When the Cu3Au-type MnNi3(311) surface (5.3 Å film) is calculated with GGA-PBEsol, the mean nearest-neighbor separation is 2.397 Å, the geometric slab thickness excluding atomic radii is 4.222 Å and the minimum interatomic distance is 2.371 Å. We ran r²SCAN on the Mo2 Si6 W1(001) surface (#69) (20.3 Å film) and found that its mean nearest-neighbor separation is 2.562 Å, its geometric slab thickness excluding atomic radii is 18.12 Å and its minimum interatomic distance is 2.502 Å. We ran GGA-PBEsol on the F2 O2 Rb1(010) surface (#12) (6.6 Å film) and found that its mean nearest-neighbor separation is 1.799 Å, its geometric slab thickness excluding atomic radii is 4.099 Å and its minimum interatomic distance is 1.162 Å. We ran r²SCAN on the (010) surface of VW4Si10 (Fmmm) (7.8 Å film) and found that its mean nearest-neighbor separation is 2.518 Å, its geometric slab thickness excluding atomic radii is 6.342 Å and its minimum interatomic distance is 2.448 Å.